Formula; Case; Functional; Remark; Log10 of an upper bound on the high-pressure rate constant in s⁻¹ (200 °C); Log10 of an upper bound on the high-pressure rate constant in s⁻¹ (300 °C); Log10 of an upper bound on the high-pressure rate constant in s⁻¹ (400 °C)
gas-phase reaction GeHBr3 → GeHBr2 + Br; -; a collision-limit estimate on r2SCAN-D4//PBE0-D3(BJ); not checked against measurements; -16.8; -10.9; -6.7
the gas-phase reaction [Sr(OiPr)2]2 → 2 Sr(OiPr)2; -; a collision-limit estimate on ωB97M(2)//PBE0-D3(BJ); not checked against measurements; -7.0; -1.9; 1.6
gas-phase reaction PH2(SMe) → PH2 + SMe; -; a collision-limit estimate on CCSD(T)//PBE0-D3(BJ); not checked against measurements; -10.7; -5.7; -2.2
gas-phase reaction B(OH) → B + OH; -; a collision-limit estimate on ωB97M-V//PBE0-D3(BJ); not checked against measurements; -57.2; -44.4; -35.3
gas-phase reaction ZnCl(dmp) → ZnCl + dmp; dmp: 3-dimethylaminopropyl; a collision-limit estimate on CCSD(T)//PBE0-D3(BJ); not checked against measurements; -22.2; -14.9; -9.7
the gas-phase reaction Pd(Me-amd)2 → Pd(Me-amd) + Me-amd; Me-amd: N,N'-dimethylacetamidinato; a collision-limit estimate on CCSD(T)//PBE0-D3(BJ); "not checked against measurements; the program warned about an electronic state"; -19.7; -12.4; -7.3
the gas-phase reaction BMe2(hmds) → BMe2 + hmds; hmds: bis(trimethylsilyl)amido; a collision-limit estimate on PBE0-D3(BJ); not checked against measurements; -34.9; -25.0; -18.1
the gas-phase reaction ZrF4(SMe2) → ZrF4 + Me2S; -; a collision-limit estimate on PBE0-D3(BJ); not checked against measurements; 9.9; 11.2; 12.1
gas-phase reaction AlCl2(NHiPr) → AlCl2 + NHiPr; -; a collision-limit estimate on CCSD(T)//PBE0-D3(BJ); not checked against measurements; -26.9; -18.7; -12.9
the gas-phase reaction BCl2I → BCl2 + I; -; a collision-limit estimate on ωB97M-V//PBE0-D3(BJ); not checked against measurements; -19.5; -13.2; -8.8
the gas-phase reaction Nb(NtBu)Et3 → Nb(NtBu)Et2 + Et; -; a collision-limit estimate on ωB97M-V//PBE0-D3(BJ); not checked against measurements; -10.3; -5.1; -1.4
the gas-phase reaction HfF2Cl2 → HfFCl2 + F; -; a collision-limit estimate on ωB97M-V//PBE0-D3(BJ); not checked against measurements; -55.6; -42.9; -34.0
gas-phase reaction Bi(vinyl)Cl2 → BiCl2 + vinyl; -; a collision-limit estimate on ωB97M-V//PBE0-D3(BJ); not checked against measurements; -6.9; -2.5; 0.7
the gas-phase reaction Si(OMe)3(OSiMe3) → Si(OMe)3 + OSiMe3; -; a collision-limit estimate on CCSD(T)//PBE0-D3(BJ); not checked against measurements; -47.1; -35.4; -27.1
gas-phase reaction Ga(SiCl3)Cl2 → GaCl2 + SiCl3; -; a collision-limit estimate on CCSD(T)//PBE0-D3(BJ); not checked against measurements; -12.6; -7.1; -3.2
the gas-phase reaction AlF3(AsH3) → AlF3 + AsH3; -; a collision-limit estimate on PBE0-D3(BJ); not checked against measurements; 8.8; 10.2; 11.1